Calculated properties

Task: estimate the HSE06 hybrid DFT result for Tl8Ru8O27 (P-4m2).
Answer: calculated band gap 0.17 eV

Task: estimate the r2SCAN meta-GGA result for As1 Na6 O6 Sb1 (Fmm2).
Answer: ΔHf -1.71 eV atom⁻¹

Task: estimate the HSE06 hybrid DFT result for mercury monoxide (Pnma).
Answer: calculated Eg^dir 3.20 eV and mass per unit volume 9.97 g/cm³
Measurements on HgO (Pnma) find a density of 11.14 g/cm³ (montroydite, orthorhombic).

Task: estimate the HSEsol result for Al15 As31 Ga16 Si2 (R3m).
Answer: net magnetic moment μ 0.00 μB per atom

Task: estimate the r2SCAN+U result for PtTi2O6 (P42/mnm).
Answer: mass per unit volume 6.71 g/cm³ and decomposition energy (negative if stable) 21 meV/atom

Q: What does r2SCAN meta-GGA give for the (101) surface of La4Os (I41/amd)?
A: The adsorption energy of intact CH₄ (r²SCAN) is -0.13 eV.

Q: What does r2SCAN meta-GGA give for Cs1 H1 Pb26 Se26(210) surface (Fm-3m)?
A: The γ_surf is 0.26 J/m^2.

Q: What does r2SCAN meta-GGA give for La1 Mg1 O6 Sr1 Ta1(012) surface (P2₁)?
A: The γ_surf is 1.46 J/m^2.

Task: estimate the HSE06 hybrid DFT result for Ca3 Ge1 Si1 Sr1 (R-3m).
Answer: calculated Eg^dir 0.83 eV, calculated Eg^SOC 0.83 eV, mass per unit volume 2.63 g/cm³ and decomposition energy (negative if stable) 30 meV/atom

Task: estimate the r2SCAN meta-GGA result for B2 Ru2 Zr1 (Fddd).
Answer: calculated band gap 0.00 eV

Q: What does r2SCAN meta-GGA give for Ga2 K1 Pt3(10-10) surface (P6/mmm)?
A: The γ_surf is 1.14 J/m^2.

Task: estimate the r2SCAN meta-GGA result for As2 Ba1 Sn1 (C2/c) (spin-restricted).
Answer: ΔHf -0.78 eV atom⁻¹